First-principles data

cesium magnesium tribromide (CsMgBr₃) [#194], (101̄0) surface, CsBr termination above 2 Br, from the bulk band edges by r2SCAN+rVV10 → electron affinity (EA) 1.03 eV
NbBi$_3$O$_7$ [P$\bar{1}$], (110) face, half a layer of Bi termination above 2 O, from the bulk band edges by DFT-r2SCAN → electron affinity (EA) 1.89 eV
AlTl$_2$F$_5$ [Cmcm], (010) face, half a layer of Tl termination above F, from the bulk band edges by DFT-r2SCAN → electron affinity (EA) 2.20 eV
La2ZnO4 [C2/m], (111) surface, ending in Zn over O, from the bulk band edges by DFT-HSE06 → electron affinity (EA) 1.24 eV